DFT results

[r2SCAN+rVV10] α-cristobalite SiO2(101) with single silanols (one OH per surface Si) at 4.9 per nm², reaction O-InCl2* + Sb(SiMe3)3 → O-InCl(Sb(SiMe3)2)* + SiMe3Cl (ligand swap with a co-reactant; following O-H* + InCl3 → O-InCl2* + HCl; the grafted In is bonded to one O and one OH of the surface), 1.63 nm² cell (remark: not checked against measurements): surface reaction barrier from the adsorbed reactant, E_act = 1.12 eV, E_TS − E(separated reactants) = -0.47 eV, backward barrier from the adsorbed products = 1.42 eV
[rev-vdW-DF2 on r2SCAN+rVV10 geometries] Na2Si2O5 (amorphous), reaction Si-O + HF → Si-F + H-O of one molecule with one Si-O bond, at one 1.61 Å bond picked as typical, with the attacked Si bonded to 4 O, and the leaving O to 2 Si at an angle of 162° to the bond (remark: barely checked against measurements; a learned potential made the glass; other bonds change too; probably about 0.2 eV too low, to judge by coupled cluster on molecules; the search is unsure in glasses with a metal; includes the molecule's move from another atom, where it may react more easily; leaves out any barrier to the bond's final parting; a higher saddle may lie on the way): transition-state energy above the molecule's lowest state beside the bond = 0.90 eV
[ωB97M-V//r2SCAN+rVV10] fluorinated In2O3(111) surface of the bixbyite phase at a F coverage of 3.4 nm⁻², ligand transfer F* + Si(CH3)4 → CH3* + SiF(CH3)3, which hands CH3 to a top In atom (originally bonded to 3 O and 3 F), 1.78 nm² cell (remark: r2SCAN+rVV10 missed its lab check on barriers; the reagent may bind far more strongly at the surface's O): forward activation barrier starting from the adsorbed reactant = 1.59 eV, overall activation energy with desorption included, taken as the largest climb from any state to a later one = 1.59 eV
[r2SCAN+rVV10] amorphous Si2N2O with 1.7 NH2, 3.4 OH and 3.4 NH per nm², etch step (*NH)2(*O)SiF + HF(g) → (*NH)(*O)SiF2 + *NH2 (HF breaking the Si-N back bond, with a neighbouring group of the surface as the proton's relay), at a site where one Si atom starts bonded to F at 1.59, O at 1.64, N at 1.69, N at 1.71 Å, 1.18 nm² cell (remark: this method missed its lab check on barriers; its edge-sharing tetrahedra may be unusually reactive; one patch of a glass that a learned potential made; one site of one small amorphous model; the surface is metastable, as it has a lower form): forward activation barrier starting from the adsorbed reactant = 1.24 eV, E_TS − E_separated reactants = 0.26 eV, activation barrier in the reverse direction = 1.61 eV, largest cumulative energy rise between any state and a later one on the reaction pathway = 1.24 eV
[rev-vdW-DF2//r2SCAN+rVV10] bare Al(111), reaction H2 → H* + H* (dissociative adsorption), 1.10 nm² cell (remark: r2SCAN+rVV10 missed its lab check on barriers): surface reaction barrier from the adsorbed reactant, E_act = 1.06 eV, E_TS − E(separated reactants) = 1.02 eV, ΔE‡_rev = 0.59 eV
[RPBE//r2SCAN+rVV10] Co(0001) surface, no adsorbates or surface termination groups, reaction NMe2* + H* → HNMe2 (ligand's removal by adsorbed hydrogen; following HNMe2 → NMe2* + H*), 0.84 nm² cell (remark: not checked against measurements): E_a = 1.08 eV, backward barrier from the adsorbed products = 1.43 eV, overall reaction barrier, maximum energy rise from any state to a subsequent state, including product desorption = 1.08 eV
[HSE06-D3(BJ)//r2SCAN+rVV10] 2×2 In adatom structure of clean InN(000-1), reaction H2(g) → H* + H* (dissociative adsorption; H goes to the N rest atom and H to the In adatom) at an adatom and the nearest rest atom (bare In and bare N), 1.30 nm² cell (remark: r2SCAN+rVV10 missed its lab check on barriers): surface reaction barrier from the adsorbed reactant, E_act = 0.25 eV, E_TS − E(separated reactants) = 0.11 eV, ΔE‡_rev = 3.09 eV
[ωB97M-V//r2SCAN+rVV10] surface-fluorinated wurtzite ZnO(10-10), θ(F) = 11.9 nm⁻², ligand transfer F* + PCl3 → Cl* + PFCl2, which hands Cl to a top Zn atom (originally bonded to 4 F and 1 O), 1.34 nm² cell (remark: r2SCAN+rVV10 missed its lab check on barriers; a higher saddle may lie on the way; the barrier may be largely the molecule's release from another site; the surface is metastable, as it has a lower form): forward activation barrier starting from the adsorbed reactant = 0.65 eV, E_TS − E_separated reactants = 0.07 eV, backward barrier from the adsorbed product state = 0.73 eV
[r2SCAN+rVV10] InGaZnO4 (amorphous, OH coverage 6.9 nm⁻²), reaction O-ZnMe* + H2O → O-Zn(OH)* + CH4 (co-reactant's ligand exchange; following O-H* + ZnMe2 → O-ZnMe* + CH4; the grafted Zn is bonded to two O of the surface), 1.16 nm² cell (remark: this method missed its lab check on barriers; a lower path may exist; one patch of a glass that a learned potential made; the barrier may be largely the molecule's release from another site): E(TS) − E(adsorbed reactants) = 1.36 eV, barrier height measured from the separated reactants = 0.31 eV, backward activation energy from the adsorbed product complex = 1.02 eV
[r2SCAN+rVV10] otherwise clean Si0.5Ge0.5(001)-2×1 with its in-plane lattice constant fixed to that of Si (strain −2.0%), reaction SiH2CH3* → SiH2* + CH3* (decomposition of an adsorbed fragment; the group's CH3 moves to a surface Si atom that is two bonds from its site, and its Si atom bonds to a surface Ge atom that is two bonds from its site) at the two atoms of one dimer (Si-SiH2CH3 and Si-H), 2.36 nm² cell (remark: this method missed its lab check on barriers; a lower path may exist; a state with two lone dangling bonds may have a lower, spin-polarized form; may be too high, as neighbouring dimers tilt alike at a saddle; one random arrangement of the alloy; the reference surface relaxed to a lower form): E_a = 1.24 eV, ΔE‡_rev = 1.38 eV
[r2SCAN+rVV10] (2×1)-reconstructed Si(100) carrying one F on every dimer atom, etch step (*Si)2(*SiF)SiF + F(g) → (*Si)2SiF2 + *SiF• (F• breaking the Si-Si dimer bond), 1.18 nm² cell (remark: this method missed its lab check on barriers; no saddle was found; semilocal DFT tends to lower or remove radicals' barriers): activation energy from the initial state = 0.00 eV
[HSE06-D3(BJ)//r2SCAN+rVV10] CuCl(110) surface, ligand transfer Cl* + HI → I* + HCl, which hands I to a top Cu atom (originally bonded to 3 Cl), 1.60 nm² cell (remark: r2SCAN+rVV10 missed its lab check on barriers; a lower path may exist; the whole slab distorted, so it may not be the real surface): forward activation barrier starting from the adsorbed reactant = 0.37 eV, E_TS − E_separated reactants = -0.19 eV, backward barrier from the adsorbed product state = 0.03 eV
[RPBE//r2SCAN+rVV10] Ge(100)-(2×1)-H with singly H-terminated dimer atoms, reaction Ge-H* + Ta(NMe2)5 → Ge-NMe2* + TaH(NMe2)4 (ligand's swap with surface hydrogen), 1.28 nm² cell (remark: not checked against measurements; the saddle covers only part of the step): forward barrier, highest climb from a minimum to a saddle point = 1.69 eV, E_TS − E(separated reactants) = 2.39 eV, E_rev‡, largest minimum-to-saddle rise = 1.37 eV, overall reaction barrier, maximum energy rise from any state to a subsequent state, including product desorption = 2.39 eV
[rev-vdW-DF2//r2SCAN+rVV10] Pt(111) surface, no adsorbates or surface termination groups, reaction SiCl4 → SiCl3* + Cl* (dissociative adsorption), 1.07 nm² cell (remark: r2SCAN+rVV10 missed its lab check on barriers; its electronic state is in doubt): surface reaction barrier from the adsorbed reactant, E_act = 0.02 eV, E_TS − E(separated reactants) = -0.39 eV, ΔE‡_rev = 0.87 eV, max(E_j − E_i) over all states i and later states j of the reaction path = 0.02 eV
[r2SCAN+rVV10] a-Si3N4 (4.3 F nm⁻², 4.3 NH nm⁻²), etch step (*N)2SiF2 + ClF3(g) → (*N)SiF3 + *N(ClF2) (ClF3 breaking the Si-N back bond; once the site has reacted with 1 HF), at the Si that starts bonded to F at 1.58, F at 1.58, N at 1.72 and N at 1.74 Å, whose 1.72 Å bond breaks, 1.16 nm² cell (remark: this method missed its lab check on barriers; a lower path may exist; its edge-sharing tetrahedra may be unusually reactive; one patch of a glass that a learned potential made; one site of one small amorphous model; the surface is metastable, as it has a lower form): E(TS) − E(adsorbed reactants) = 0.88 eV, energy of the transition state with respect to the infinitely separated reactants = 0.22 eV, backward activation energy E_a,b = 2.45 eV, overall forward barrier (maximum energy rise between any two states in reaction order) = 0.88 eV
[rev-vdW-DF2 on r2SCAN+rVV10 geometries] Zn2SiO4 (amorphous), reaction Si-O + NH3 → Si-NH2 + H-O of one molecule with one Si-O bond, at one 1.63 Å bond picked for a low transition state, with the attacked Si bonded to 4 O, and the leaving O to 1 Si and 2 Zn at angles of 112° and 141° to the bond (remark: barely checked against measurements; a learned potential made the glass; other bonds change too; probably about 0.2 eV too low, to judge by coupled cluster on molecules; the search is unsure in glasses with a metal; includes the molecule's move from another atom, where it may react more easily; the attacked bond doesn't fully break): transition-state energy above the molecule's lowest state beside the bond = 1.37 eV
[rev-vdW-DF2//r2SCAN+rVV10] bare (110)-oriented rutile GeO2 surface, etch step PF3(g) → F (on 1 Ge) + PF2 (on 1 O) (PF3 breaking its P-F bond), 1.07 nm² cell (remark: not checked against measurements; sensitive to the slab's thickness): E(TS) − E(adsorbed reactants) = 0.58 eV, energy of the transition state with respect to the infinitely separated reactants = 0.05 eV, backward activation energy E_a,b = 1.26 eV, overall forward barrier (maximum energy rise between any two states in reaction order) = 0.58 eV
[RPBE//r2SCAN+rVV10] diamond(100)-(2×1), with one F on each dimer atom, etch step (*C)2(*CF)CF + F(g) → (*C)2CF2 + *CF• (F• breaking the C-C dimer bond), 1.01 nm² cell (remark: r2SCAN+rVV10 missed its lab check on barriers; semilocal DFT tends to lower or remove radicals' barriers): forward activation barrier starting from the adsorbed reactant = 2.94 eV, E_TS − E_separated reactants = 2.92 eV, activation barrier in the reverse direction = 0.75 eV
[RPBE//r2SCAN+rVV10] hydroxylated (111) surface of bixbyite-type Y2O3, bearing 3.1 bridging OH groups per square nanometre, reaction O-H* + YCp3 → O-Y(C5H5)2* + CpH (first ligand exchange), 1.94 nm² cell (remark: r2SCAN+rVV10 missed its lab check on barriers; a higher saddle may lie on the way): surface reaction barrier from the adsorbed reactant, E_act = 0.98 eV, E_TS − E(separated reactants) = 1.48 eV, backward barrier from the adsorbed products = 0.88 eV, overall reaction barrier, maximum energy rise from any state to a subsequent state, including product desorption = 1.48 eV
[HSE06-D3(BJ)//r2SCAN+rVV10] amorphous Ta2O5 with a surface OH concentration of 4.7 × 10¹⁴ cm⁻², etch step *Ta + *OH + HCl(g) → *Ta-Cl + H2O(g) (HCl turning OH into H2O), 1.27 nm² cell (remark: not checked against measurements; a barrierless path may exist; a higher saddle may lie on the way; one patch of a glass that a learned potential made; the saddle covers only a later part of the step; the surface is metastable, as it has a lower form): activation energy from the initial state = 0.37 eV, E_TS − E_separated reactants = -0.51 eV
[RPBE//r2SCAN+rVV10] Ni(111) with 4.8 Cl per nm² on its terrace, etch step *NiCl + *Cl → NiCl2(g) (the Ni is an adatom, and takes Cl from the terrace), 0.83 nm² cell (remark: not checked against measurements; another form of the site takes a further ligand with no barrier; the saddle may be that of another motion): E_a = 0.08 eV, backward barrier from the adsorbed product state = 0.33 eV
[r2SCAN+rVV10] GaN(0001):H, reaction AlCH3(g) + H* → AlH(CH3)* (insertion in a surface bond) at a surface Ga atom, H on three top atoms in four, 1.05 nm² cell (remark: not checked against measurements; a higher saddle may lie on the way; a lower path may exist): surface reaction barrier from the adsorbed reactant, E_act = 2.63 eV, E_TS − E(separated reactants) = -0.39 eV, ΔE‡_rev = 2.14 eV
[r2SCAN+rVV10] TiSi2O6 (amorphous), reaction Si-O + H2O → Si-OH + H-O of one molecule with one Si-O bond, at one 1.64 Å bond picked for a low product, with the attacked Si bonded to 4 O, and the leaving O to 1 Si and 1 Ti at an angle of 140° to the bond (remark: barely checked against measurements; a learned potential made the glass; other bonds change too; probably about 0.2 eV too low, to judge by coupled cluster on molecules; the search is unsure in glasses with a metal; includes the molecule's move from another atom, where it may react more easily): transition-state energy above the molecule's lowest state beside the bond = 1.16 eV
[r2SCAN+rVV10] WO3 (amorphous), reaction W-O + NH3 → W-NH2 + H-O of one molecule with one W-O bond, at one 1.94 Å bond picked for a low transition state, with the attacked W bonded to 5 O, and the leaving O to 2 W at an angle of 105° to the bond (remark: barely checked against measurements; a learned potential made the glass; other bonds change too; its cells are open ones, with large voids; probably about 0.2 eV too low, to judge by coupled cluster on molecules; the search is unsure in glasses with a metal): transition-state energy above the molecule's lowest state beside the bond = 1.15 eV